According to DLPNO-CCSD(T)/CBS//B3LYP-D4 plus ωB97M-V/SMD solvation, the process HF + SiH(GeH3)(SiH3)2 → SiHF(GeH3)(SiH3) + SiH4 in the aqueous phase (pure water as a continuum only, non-dissociated solutes at 1 mol/L) (remark: checked against only a few measurements; the continuum hydrates HF too weakly) has a reaction Gibbs energy ΔrG at 25 °C of -86.5 kJ/mol.

At the ωB97M-V/C-PCM//B3LYP-D4 level, the process NH3 + SiCl(SiH3)3 → HCl + Si(NH2)(SiH3)3 in the aqueous phase (pure water as a continuum only, non-dissociated solutes at 1 mol/L) (remark: checked against only a few measurements) shows a reaction Gibbs energy ΔrG at 25 °C of 55.8 kJ/mol.

At the ωB97M-V/SMD//B3LYP-D4 level, the process H2O + Si(GeH3)2(SiH3)(SiH2OH) → SiH2(OH)2 + SiH(GeH3)2(SiH3) in the aqueous phase (pure water as a continuum only, non-dissociated solutes at 1 mol/L) (remark: checked against only a few measurements) shows a reaction Gibbs energy ΔrG at 25 °C of -103.5 kJ/mol and an Eel(products) − Eel(reactants) of -84.4 kJ/mol.

According to ωB97M-V/C-PCM//B3LYP-D4, the process HF + GeH(OH)(SiH3)2 → H2 + GeF(OH)(SiH3)2 in the aqueous phase (pure water as a continuum only, non-dissociated solutes at 1 mol/L) (remark: checked against only a few measurements) has a reaction Gibbs energy ΔrG at 25 °C of -50.8 kJ/mol.

At the ωB97M-V/SMD//B3LYP-D4 level, the aqueous reaction H3PO4 + GeCl3(OGeH3) → P(O)(OH)2(OGeCl3) + GeH3(OH) (undissociated molecules at 1 mol/L in pure water, no explicit solvent) (remark: checked against only a few measurements) shows a reaction Gibbs energy ΔrG at 25 °C of 23.9 kJ/mol and an Eel(products) − Eel(reactants) of 20.0 kJ/mol.

According to LC-ωPBE-D3(BJ)/SMD//B3LYP-D4, the process HF + SiF2(CH2SiH3)2 → SiH3(CH3) + SiF3(CH2SiH3) in the aqueous phase (pure water as a continuum only, non-dissociated solutes at 1 mol/L) (remark: checked against only a few measurements; the continuum hydrates HF too weakly) has a reaction Gibbs energy ΔrG at 25 °C of -112.1 kJ/mol.

At the PBE0-D3(BJ)/SMD//B3LYP-D4 level, the conversion of CH3COOH and Si(NH2)3(NHSiH3) to Si(NH2)3(OC(O)(CH3)) and SiH3(NH2) in aqueous medium (pure water as a continuum only, non-dissociated solutes at 1 mol/L) (remark: checked against only a few measurements) shows a reaction Gibbs energy ΔrG at 25 °C of -22.9 kJ/mol.

According to ωB97M-V/C-PCM//B3LYP-D4, the process Si(OH)3(OCH3) + H2O → CH3OH + Si(OH)4 in the aqueous phase (pure water as a continuum only, non-dissociated solutes at 1 mol/L) (remark: checked against only a few measurements) has a reaction Gibbs energy ΔrG at 25 °C of -9.3 kJ/mol.

At the ωB97M-V/C-PCM//B3LYP-D4 level, the aqueous reaction HF + [Si(OH)(BH3)(SiH3)2]⁻ → [SiF(OH)(BH3)(SiH3)]⁻ + SiH4 (pure water as a continuum only, non-dissociated solutes at 1 mol/L) (remark: ωB97M-V favors borates' fluorination far too much, to judge by measurements; continuum solvation is poor at so high a charge) shows a reaction Gibbs energy ΔrG at 25 °C of -150.0 kJ/mol.

At the LC-ωPBE-D3(BJ)/SMD//B3LYP-D4 level, the aqueous reaction H2O + Ga(OH)2(OGa(OH)2(H2O))(H2O) → Ga(OH)3(H2O) + Ga(OH)3(H2O) (pure water as a continuum only, non-dissociated solutes at 1 mol/L) (remark: checked against only a few measurements) shows a reaction Gibbs energy ΔrG at 25 °C of 40.7 kJ/mol.

According to ωB97M-V/C-PCM//B3LYP-D4, the process HF + SiCl3(OH) → HCl + SiFCl2(OH) in the aqueous phase (pure water as a continuum only, non-dissociated solutes at 1 mol/L) (remark: checked against only a few measurements) has a reaction Gibbs energy ΔrG at 25 °C of -47.2 kJ/mol.

At the PBE0-D3(BJ)/SMD//B3LYP-D4 level, the aqueous reaction HF + SiH2(SiH3)2 → SiH2F(SiH3) + SiH4 (undissociated molecules at 1 mol/L in pure water, no explicit solvent) (remark: checked against only a few measurements; the continuum hydrates HF too weakly) shows a reaction Gibbs energy ΔrG at 25 °C of -81.4 kJ/mol.

At the r²SCAN-D4/SMD//B3LYP-D4 level, the aqueous reaction NH2OH + Si(OH)3(N(SiH3)2) → Si(OH)3(ONH2) + SiH3(NHSiH3) (undissociated molecules at 1 mol/L in pure water, no explicit solvent) (remark: checked against only a few measurements) shows a reaction Gibbs energy ΔrG at 25 °C of -29.2 kJ/mol.

At the DLPNO-CCSD(T)/CBS//B3LYP-D4 plus ωB97M-V/SMD solvation level, the process HF + GeH(OH)2(GeH3) → H2 + GeF(OH)2(GeH3) in the aqueous phase (pure water as a continuum only, non-dissociated solutes at 1 mol/L) (remark: checked against only a few measurements; the continuum hydrates HF too weakly) shows a reaction Gibbs energy ΔrG at 25 °C of -51.0 kJ/mol.

According to DLPNO-CCSD(T)/CBS//B3LYP-D4 plus ωB97M-V/SMD solvation, the aqueous reaction H2O + H4O4Si2 (SMILES O[Si]1(O)O[SiH2]O1) → Si(OH)3(OSiH2OH) (pure water as a continuum only, non-dissociated solutes at 1 mol/L) (remark: checked against only a few measurements) has a reaction Gibbs energy ΔrG at 25 °C of -84.0 kJ/mol.

According to ωB97M-V/C-PCM//B3LYP-D4, the process HCl + Ti(OH)3(OTiF3) → TiF3Cl + Ti(OH)4 in the aqueous phase (pure water as a continuum only, non-dissociated solutes at 1 mol/L) (remark: checked against only a few measurements) has a reaction Gibbs energy ΔrG at 25 °C of 19.0 kJ/mol.